tetragonal YbPdAuSi<sub>2</sub> (I-4m2, no. 119) by r²SCAN → Fermi-level DOS including spin-orbit effects 1.11 per eV per atom
C8H14ClNO (P21) by r2SCAN+rVV10 → elastic constant C<sub>44</sub> 2.4 GPa, elastic constant C<sub>55</sub> 8.1 GPa, elastic constant C<sub>66</sub> 4.2 GPa, elastic constant C<sub>15</sub> -1.1 GPa, elastic constant C<sub>25</sub> 0.4 GPa, elastic constant C<sub>35</sub> -1.4 GPa